Calculated properties

When gaseous CoCl2(py) (name: dichloro(pyridine)cobalt) is calculated with ωB97M-V//ωB97X-D3(BJ), the Co 3d AO contribution to the excess-electron MO (optimized anion) is 86 %, the Co 4s AO contribution to the excess-electron MO (optimized anion) is 8 % and the rms radius of the anion orbital holding the extra electron after geometry relaxation is 1.1 Å.